Computed values

## tetragonal Au3GaY2Zn4 in P-4m2
DFT (r2SCAN) results
Y 4d electron count per atom (filled states): 2.3
DOS-weighted average of E − EF over occupied Y 4d states: -2.44 eV
Au 5d electron count per atom (filled states): 9.7
DOS-weighted average of E − EF over occupied Au 5d states: -5.16 eV
Zn 3d electron count per atom (filled states): 10
DOS-weighted average of E − EF over occupied Zn 3d states: -7.58 eV

## cubic PdSr4 in Pm-3m
DFT (r2SCAN) results
Pd 4d electron count per atom (filled states): 9.8
DOS-weighted average of E − EF over occupied Pd 4d states: -2.85 eV

## RbMnCl3·2H2O in P-1
r2SCAN+U results
Rb 4p electron count per atom (filled states): 6.0
occupied Rb 4p band center relative to the valence band maximum: -9.38 eV
Mn 3d electron count per atom (filled states): 5.2
occupied Mn 3d band center relative to the valence band maximum: -2.33 eV
O 2p electron count per atom (filled states): 5.1
occupied O 2p band center relative to the valence band maximum: -5.07 eV

## monoclinic LaMn3Si2 in C2/m
DFT (r2SCAN) results
La 5d electron count per atom (filled states): 2.3
DOS-weighted average of E − EF over occupied La 5d states: -2.44 eV
La 4f electron count per atom (filled states): 0.2
DOS-weighted average of E − EF over occupied La 4f states: -1.72 eV
Mn 3d electron count per atom (filled states): 5.6
DOS-weighted average of E − EF over occupied Mn 3d states: -3.22 eV

## monoclinic CdCl6Sr2 in P2_1/c
r2SCAN+rVV10 results
Cd 4d electron count per atom (filled states): 10
occupied Cd 4d band center relative to the valence band maximum: -6.47 eV
Cl 3p electron count per atom (filled states): 5.7
occupied Cl 3p band center relative to the valence band maximum: -1.36 eV

## tetragonal AlBaIn2Zn in I-4m2
DFT (r2SCAN) results
Ba 5p electron count per atom (filled states): 6.0
DOS-weighted average of E − EF over occupied Ba 5p states: -13.73 eV
Zn 3d electron count per atom (filled states): 10
DOS-weighted average of E − EF over occupied Zn 3d states: -7.37 eV
In 5s electron count per atom (filled states): 1.2
DOS-weighted average of E − EF over occupied In 5s states: -5.82 eV

## tetragonal C20H8O6 in I4_1md
r2SCAN+rVV10 results
C 2p electron count per atom (filled states): 2.6
occupied C 2p band center relative to the valence band maximum: -4.97 eV
H 1s electron count per atom (filled states): 0.7
occupied H 1s band center relative to the valence band maximum: -5.58 eV
O 2p electron count per atom (filled states): 4.5
occupied O 2p band center relative to the valence band maximum: -3.12 eV

## cubic PRhTe in P2_13
DFT (r2SCAN) results
Te 5p electron count per atom (filled states): 3.9
occupied Te 5p band center relative to the valence band maximum: -3.83 eV

## Cu3Ni3S8 in R-3m
DFT (r2SCAN) results
Cu 3d electron count per atom (filled states): 9.5
DOS-weighted average of E − EF over occupied Cu 3d states: -3.14 eV
Ni 3d electron count per atom (filled states): 8.5
DOS-weighted average of E − EF over occupied Ni 3d states: -3.04 eV
S 3p electron count per atom (filled states): 4.6
DOS-weighted average of E − EF over occupied S 3p states: -4.02 eV

## tetragonal Co3IrLa2P4 in P-4m2
DFT (r2SCAN) results
Ir 5d electron count per atom (filled states): 8.0
DOS-weighted average of E − EF over occupied Ir 5d states: -3.40 eV
P 3p electron count per atom (filled states): 3.6
DOS-weighted average of E − EF over occupied P 3p states: -4.43 eV

## Y3MgNi14 in R3m
DFT (r2SCAN) results
Y 4d electron count per atom (filled states): 2.4
DOS-weighted average of E − EF over occupied Y 4d states: -2.79 eV
Ni 3d electron count per atom (filled states): 8.9
DOS-weighted average of E − EF over occupied Ni 3d states: -1.95 eV

## rhombohedral Pt4SiSn in R-3m
DFT (r2SCAN) results
Si 3p electron count per atom (filled states): 2.7
DOS-weighted average of E − EF over occupied Si 3p states: -5.61 eV

## triclinic CuO6PdPu in P-1
r2SCAN+U results
Cu 3d electron count per atom (filled states): 9.2
occupied Cu 3d band center relative to the valence band maximum: -3.85 eV
Pd 4d electron count per atom (filled states): 7.9
occupied Pd 4d band center relative to the valence band maximum: -4.54 eV
Pu 6d electron count per atom (filled states): 1.5
occupied Pu 6d band center relative to the valence band maximum: -4.60 eV

## Ba5P in C2/m
DFT (r2SCAN) results
Ba 5p electron count per atom (filled states): 6.0
DOS-weighted average of E − EF over occupied Ba 5p states: -14.79 eV
P 3p electron count per atom (filled states): 5.0
DOS-weighted average of E − EF over occupied P 3p states: -2.39 eV

## orthorhombic Ga2Ir3La3 in Cmcm
DFT (r2SCAN) results
La 5d electron count per atom (filled states): 2.1
DOS-weighted average of E − EF over occupied La 5d states: -2.63 eV
La 4f electron count per atom (filled states): 0.2
DOS-weighted average of E − EF over occupied La 4f states: -1.98 eV
Ir 5d electron count per atom (filled states): 8.1
DOS-weighted average of E − EF over occupied Ir 5d states: -2.52 eV

## tetragonal O6PaRhTi in P4_2nm
DFT (r2SCAN) results
Ti 3d electron count per atom (filled states): 1.9
occupied Ti 3d band center relative to the valence band maximum: -4.20 eV
O 2p electron count per atom (filled states): 4.7
occupied O 2p band center relative to the valence band maximum: -3.69 eV

## monoclinic CsF5Rb4 in C2/m
DFT (r2SCAN) results
Cs 5p electron count per atom (filled states): 5.9
occupied Cs 5p band center relative to the valence band maximum: -5.18 eV
Rb 4p electron count per atom (filled states): 6.0
occupied Rb 4p band center relative to the valence band maximum: -7.50 eV
F 2p electron count per atom (filled states): 5.8
occupied F 2p band center relative to the valence band maximum: -0.37 eV

## orthorhombic AgGaLa2S5 in Cmc2_1
DFT (r2SCAN) results
Ag 4d electron count per atom (filled states): 9.9
occupied Ag 4d band center relative to the valence band maximum: -2.79 eV
La 5d electron count per atom (filled states): 1.7
La 4f electron count per atom (filled states): 0.2
occupied La 4f band center relative to the valence band maximum: -1.56 eV
Ga 4s electron count per atom (filled states): 1.0

## hexagonal C3SnZr4 in P6_3/mmc
DFT (r2SCAN) results
Zr 4d electron count per atom (filled states): 2.8
Sn 5s electron count per atom (filled states): 1.4
DOS-weighted average of E − EF over occupied Sn 5s states: -7.65 eV
Sn 5p electron count per atom (filled states): 2.8
DOS-weighted average of E − EF over occupied Sn 5p states: -3.00 eV
C 2p electron count per atom (filled states): 3.3

## triclinic Ag2AuHgI6 in P1
r2SCAN+rVV10 results
I 5p electron count per atom (filled states): 5.4
occupied I 5p band center relative to the valence band maximum: -2.51 eV

## orthorhombic As4Ba2Sr in Fdd2
r2SCAN+rVV10 results
Ba 5p electron count per atom (filled states): 6.0
occupied Ba 5p band center relative to the valence band maximum: -13.06 eV
As 4s electron count per atom (filled states): 1.8
occupied As 4s band center relative to the valence band maximum: -9.91 eV
As 4p electron count per atom (filled states): 4.2
occupied As 4p band center relative to the valence band maximum: -1.94 eV

## NiCl2·6H2O in C2/m
r2SCAN+U+rVV10 results
Cl 3p electron count per atom (filled states): 5.6
occupied Cl 3p band center relative to the valence band maximum: -1.10 eV

## tetragonal In6LaZr in P4/mmm
DFT (r2SCAN) results
In 5s electron count per atom (filled states): 1.1
DOS-weighted average of E − EF over occupied In 5s states: -5.52 eV
In 5p electron count per atom (filled states): 1.9
DOS-weighted average of E − EF over occupied In 5p states: -3.19 eV

## orthorhombic Ga2Pd8Sn in Immm
DFT (r2SCAN) results
Pd 4d electron count per atom (filled states): 9.3
DOS-weighted average of E − EF over occupied Pd 4d states: -2.84 eV
Ga 4s electron count per atom (filled states): 1.2
DOS-weighted average of E − EF over occupied Ga 4s states: -6.97 eV
Ga 4p electron count per atom (filled states): 2.1
DOS-weighted average of E − EF over occupied Ga 4p states: -3.62 eV